First-principles data

GaAs in F-43m, ordered alloy with Bi on 1 of 8 As sites, neutral Ga8As7Bi cell of symmetry F-43m, in tension along [111], other stresses relaxed / r2SCAN meta-GGA / bond distance r_Ga–As (bond with the largest elongation, ε_tensile = 0%): 2.496 Å / bond distance r_Ga–As (bond with the largest elongation, ε_tensile = 1%): 2.514 Å / bond distance r_Ga–As (bond with the largest elongation, ε_tensile = 2.5%): 2.541 Å / bond distance r_Ga–As (bond with the largest elongation, ε_tensile = 5%): 2.592 Å / bond distance r_Ga–As (bond with the largest elongation, ε_tensile = 7.5%): 2.654 Å / bond distance r_Ga–As (bond with the largest elongation, ε_tensile = 10%): 2.731 Å